Simulation summary

1. Cs2NaMnF6 in C2/m: r2SCAN+U onset of opposite-spin states below the top of the valence band 2.06 eV, opposite-spin conduction band edge above the CBM 2.09 eV
2. Y2Sc6O in I4/mmm: r2SCAN meta-GGA K 53.4 GPa
3. ordered LiTa₀.₅Nb₀.₅RuGe in P4̄m2: HSE06 hybrid DFT calculated band gap 1.03 eV
4. Ga₇Ag₂Ca₃ in R3̄m: r2SCAN meta-GGA average QTAIM charge of Ca 1.34 e, average QTAIM charge of Ag -0.52 e, average QTAIM charge of Ga -0.42 e
5. FeMn₃La₂Ge₄ in P4̄m2: r2SCAN meta-GGA volume scaling exponent of the magnetic moment 0.60, K 80.9 GPa
6. Zn₄Cu₈Sc in I4/mmm: r2SCAN meta-GGA spectral width of the hyperbolic regime 0.00 eV, ⟨ε_2^inter⟩ (800–2500 nm) 54
7. GaPd₂Sm in Pnma: r2SCAN meta-GGA PDOS(E_F) of samarium 5d orbitals per eV per atom of Sm 0.60, PDOS(E_F) of palladium 4d orbitals per eV per atom of Pd 0.19, PDOS(E_F) of gallium 4s orbitals per eV per atom of Ga 0.059, PDOS(E_F) of gallium 4p orbitals per eV per atom of Ga 0.63
8. W₂VYO₈ in P2/c: r2SCAN+U minimum tungsten–oxygen bond distance d_min 1.85 Å, minimum vanadium–oxygen bond distance d_min 1.94 Å, minimum yttrium–oxygen bond distance d_min 2.16 Å
9. Ba3YAl8 in R3m: r2SCAN meta-GGA ΔH_f -0.27 eV atom⁻¹
10. Sr2IrN2 in I4/mmm: r2SCAN meta-GGA ΔH_f -0.71 eV atom⁻¹
11. SnZnO₃ in Pnma: r2SCAN shifted to the HSE06 gap static refractive index n(0) 2.01, clamped-ion dielectric permittivity ε(∞) 4.04, n(589 nm) 2.06, long-wavelength Δn 0.021, Δn at 589 nm 0.019, Abbe value 26
12. Sc2Ir3Al9 in C2/c: r2SCAN meta-GGA ΔH_f -0.90 eV atom⁻¹
13. Ru₄Hf₃Ge in Pmmm: r2SCAN meta-GGA C44 138 GPa, C55 98.8 GPa, C66 96.1 GPa
14. MnTlFrCl₄ in P2₁/m: r2SCAN+U+rVV10 energy above the ground-state hull 53 meV per atom, mass density 4.75 g/cc, formation energy with SOC -1.649 eV atom⁻¹
15. NaLi2Ni(CO3)(PO4) in P21: r2SCAN+U calculated smallest direct band-gap energy E_g,dir 4.30 eV
16. PdCo₃Sc₄ in P4/mmm: r2SCAN meta-GGA bulk modulus B_0 104 GPa
17. SnCa₄Se₅ in C2/m: r2SCAN+rVV10 ΔE(VB1–VB2) 0.83 eV
18. Ba2Pd6P3 in P-62m: r2SCAN meta-GGA ħω_p 2.38 eV, root mean square (RMS) electron velocity on the Fermi surface 4.18 ×10⁵ m/s, ρ_0 × λ 38.0 ×10⁻¹⁶ Ω m², plasma frequency along the direction where it is lowest 2.23 eV, maximum Drude plasma frequency 2.64 eV, ρλ product along the best axis 27.2 ×10⁻¹⁶ Ω m²
19. CuThAsO in P4/nmm: r2SCAN meta-GGA C11 262 GPa, C12 78.0 GPa, C13 95.0 GPa, C33 165 GPa, C44 70.7 GPa, C66 72.6 GPa
20. Au₂YGe in Cmcm: r2SCAN meta-GGA dip position in the reflection spectrum 410 nm, reflectance at the dip 49 %
21. WO₅P in P2₁2₁2₁: r2SCAN+U C11 130 GPa, C12 27.5 GPa, C13 9.8 GPa, C22 131 GPa, C23 51.6 GPa, C33 142 GPa
22. PdYCeSe₃ in Cmcm: r2SCAN meta-GGA net magnetization 0.00 μB/atom
23. La3RhGa in C2/m: r2SCAN meta-GGA La 5d PDOS per atom integrated over occupied states 2.1, band center ε_5d − E_F of occupied La states -1.56 eV, La 4f PDOS per atom integrated over occupied states 0.2, band center ε_4f − E_F of occupied La states -1.44 eV, Rh 4d PDOS per atom integrated over occupied states 8.3, band center ε_4d − E_F of occupied Rh states -2.58 eV
24. UKCs₂Se₄ in P2/m: r2SCAN+rVV10 mean atoms-in-molecules (AIM) basin volume for Cs 40.1 Å^3, mean atoms-in-molecules (AIM) basin volume for K 20.9 Å^3, mean atoms-in-molecules (AIM) basin volume for U 20.6 Å^3, mean atoms-in-molecules (AIM) basin volume for Se 40.0 Å^3